DFT results

At the HSE06 (relaxed in HSE06) level, an interstitial N2 molecule in a-InGaZnO of composition In:Ga:Zn = 1:4:1 (site next to a void, relaxing at q = 0 to an N2 molecule with one N–Zn bond of 2.44 Å and no metal bond on the other N, Fermi level at the CBM, referenced to gas-phase N2) (remark: a learned potential made the glass; not checked against measurements; without dispersion; one site in one model) shows a defect formation energy, q = 0 of 1.11 eV.
According to scalar-relativistic Hartree-Fock, an isolated pair of neutral Mg and K atoms (lowest electronic state found, spin-unrestricted) (remark: unlike r2SCAN's) has a net number of unpaired electrons at 0.6 Å of 1.